Hf<sub>2</sub>ZrTaSi<sub>2</sub> (Fmm2, orthorhombic), W at the Hf position, 1 in 12 by DFT (r2SCAN) → unit-cell parameter a 5.178 Å, b-axis lattice constant 9.033 Å, c-axis lattice parameter 9.130 Å, average bond length at the dopant site (15 nearest neighbors) 3.096 Å, ΔV<sub>atom</sub>/V<sub>atom</sub> -1.069 %
Ba<sub>2</sub>ZnAs<sub>2</sub> (C2/c, monoclinic), Au at the Zn position, 1 in 6 by DFT (PBEsol) → unit-cell parameter a 9.433 Å, b-axis lattice constant 13.39 Å, c-axis lattice parameter 6.508 Å, average bond length at the dopant site (4 nearest neighbors) 2.674 Å, ΔV<sub>atom</sub>/V<sub>atom</sub> 0.584 %
Ca2AgIn (Pmma) by DFT (PBEsol) → unit-cell parameter a 5.234 Å, b-axis lattice constant 3.729 Å, c-axis lattice parameter 10.54 Å, density ρ 4.888 g/cm^3, mean nearest-neighbour (NN) spacing 3.164 Å, shortest interatomic contact 3.142 Å
Sc<sub>4</sub>Os<sub>7</sub>Ge<sub>6</sub> (Im-3m, cubic) by DFT (r2SCAN) → unit-cell parameter a 8.137 Å
CuAl<sub>6</sub> (I4/mmm, tetragonal) by DFT (r2SCAN) → unit-cell parameter a 2.814 Å, c-axis lattice parameter 26.72 Å
Mn2CoO6, sheet by hybrid DFT (HSE06) → unit-cell parameter a 2.834 Å, b-axis lattice constant 14.66 Å, geometric thickness (center to center of the outermost atoms) 1.879 Å
Al (I4/mmm, tetragonal), substitutional Ru, 3.12% Ru by DFT (r2SCAN) → unit-cell parameter a 2.813 Å, c-axis lattice parameter 3.964 Å, average bond length at the dopant site (12 nearest neighbors) 2.748 Å, ΔV<sub>atom</sub>/V<sub>atom</sub> -1.423 %
TiVPt<sub>3</sub>Si<sub>5</sub> (P3m1, trigonal), Ag at the Pt position (site 3 of 3), 1 in 9 by DFT (r2SCAN) → unit-cell parameter a 3.883 Å, c-axis lattice parameter 12.66 Å, average bond length at the dopant site (8 nearest neighbors) 2.579 Å, ΔV<sub>atom</sub>/V<sub>atom</sub> 1.227 %